1. LiF(100) surface, ligand transfer F* + SnCl4 → Cl* + SnFCl3, which hands Cl to a top Li atom (originally bonded to 5 F), 1.18 nm² cell: r2SCAN+rVV10 new Cl–Li bond length in the product 2.37 Å